Calculated properties

With r2SCAN+rVV10, we obtain for NbCuAu3As3 [C2/m] a ρ of 11.72 g/cm³, a formation energy with respect to competing phases of 103 meV atom⁻¹, a cohesive energy of 4.10 eV per atom and an electronic DOS g(EF) of 0.26 per eV per atom.

With r2SCAN, we obtain for Be8Ni9Cr13Sn2O40 [P-1] a ρ of 5.16 g/cm³, a cohesive energy of 5.42 eV per atom and an electronic DOS g(EF) of 0.077 per eV per atom.

Calculations on Pa2BiS6 [P-62m, no. 189] (non-spin-polarized) with r2SCAN+rVV10 yield a ρ of 7.77 g/cm³, a cohesive energy of 5.20 eV per atom and an electronic DOS g(EF) of 0.599 per eV per atom.

Calculations on CaPd2O6Se [P-1, no. 2] with r2SCAN yield a ρ of 5.00 g/cm³, a formation energy with respect to competing phases of 61 meV atom⁻¹ and a cohesive energy of 4.25 eV per atom.

Calculations on Mg3MoN4 [P1] with r2SCAN yield a ρ of 4.56 g/cm³, a formation energy with respect to competing phases of 94 meV atom⁻¹ and a cohesive energy of 4.65 eV per atom.

Calculations on La5Mo2O12 [C2] with r2SCAN+U yield a ρ of 6.07 g/cm³ and a formation energy with respect to competing phases of -3 meV atom⁻¹.

With r2SCAN+U+rVV10, we obtain for 3R-CuLaO2 a ρ of 5.42 g/cm³.

Calculations on Al5Be20CoFe4 [I-4, no. 82] with r2SCAN yield a ρ of 3.68 g/cm³, a formation energy with respect to competing phases of 4 meV atom⁻¹, a cohesive energy of 4.13 eV per atom and an electronic DOS g(EF) of 0.26 per eV per atom.

Calculations on PON [Cmcm, no. 63] with r2SCAN yield a ρ of 3.98 g/cm³, a formation energy with respect to competing phases of 247 meV atom⁻¹ and a cohesive energy of 4.71 eV per atom.

Calculations on ZnNbF6 [P-1] with r2SCAN+rVV10 yield a ρ of 4.38 g/cm³, a formation energy with respect to competing phases of 25 meV atom⁻¹ and a cohesive energy of 4.74 eV per atom.

With r2SCAN, we obtain for HfFe2O5 [Cmcm, no. 63] a ρ of 6.28 g/cm³, a formation energy with respect to competing phases of 81 meV atom⁻¹ and a cohesive energy of 6.14 eV per atom.

Calculations on SnSiF [P2/c] with r2SCAN+rVV10 yield a ρ of 4.43 g/cm³, a formation energy with respect to competing phases of 89 meV atom⁻¹, a cohesive energy of 4.38 eV per atom and an electronic DOS g(EF) of 0.14 per eV per atom.

Calculations on Mn3CoO4 [Amm2, no. 38] with r2SCAN+U yield a ρ of 4.40 g/cm³ and a formation energy with respect to competing phases of 60 meV atom⁻¹.

Calculations on ZrMg3B6O14 [Cm, no. 8] with r2SCAN yield a ρ of 3.83 g/cm³, a formation energy with respect to competing phases of 9 meV atom⁻¹ and a cohesive energy of 6.53 eV per atom.

With r2SCAN, we obtain for Sc2B3 [I4/mmm, no. 139] a ρ of 3.00 g/cm³, a cohesive energy of 5.56 eV per atom and an electronic DOS g(EF) of 0.324 per eV per atom.

When PH4Br (P4/nmm) is measured, the density is 2.37 g/cm³ (tetragonal, powder, X-ray density). Calculations on PH4Br [P4/nmm, no. 129] with r2SCAN+rVV10 yield a ρ of 2.50 g/cm³, a formation energy with respect to competing phases of -123 meV atom⁻¹ and a cohesive energy of 2.62 eV per atom.

With r2SCAN+rVV10, we obtain for Sc2Ge2TeF13 [P-1] a ρ of 4.20 g/cm³, a formation energy with respect to competing phases of 49 meV atom⁻¹ and a cohesive energy of 4.86 eV per atom.

Calculations on SnAlTe [R-3m, no. 166] with r2SCAN yield a ρ of 4.51 g/cm³, a formation energy with respect to competing phases of 46 meV atom⁻¹ and a cohesive energy of 3.29 eV per atom.

Calculations on Ta5O7 [P4/mmm, no. 123] with r2SCAN+rVV10 yield a ρ of 11.71 g/cm³, a formation energy with respect to competing phases of 58 meV atom⁻¹, a cohesive energy of 7.67 eV per atom and an electronic DOS g(EF) of 0.19 per eV per atom.

Calculations on HfNiAs2 [Pnma] with r2SCAN+rVV10 yield a ρ of 9.44 g/cm³, a formation energy with respect to competing phases of 91 meV atom⁻¹, a cohesive energy of 5.11 eV per atom and an electronic DOS g(EF) of 0.28 per eV per atom.

With r2SCAN, we obtain for Nb7Ge [Pmna, no. 53] a ρ of 8.48 g/cm³, a formation energy with respect to competing phases of 5 meV atom⁻¹, a cohesive energy of 6.30 eV per atom and an electronic DOS g(EF) of 0.87 per eV per atom.

Calculations on In2PdSiSe6 [P-1, no. 2] with r2SCAN+rVV10 yield a ρ of 5.45 g/cm³, a formation energy with respect to competing phases of 39 meV atom⁻¹ and a cohesive energy of 3.60 eV per atom.

With r2SCAN, we obtain for SmBiO4 [P21/c] a ρ of 8.49 g/cm³ and a formation energy with respect to competing phases of 46 meV atom⁻¹.

Calculations on HfMg2As [P4/nmm, no. 129] with r2SCAN+rVV10 yield a ρ of 6.18 g/cm³, a formation energy with respect to competing phases of 282 meV atom⁻¹, a cohesive energy of 3.66 eV per atom and an electronic DOS g(EF) of 0.40 per eV per atom.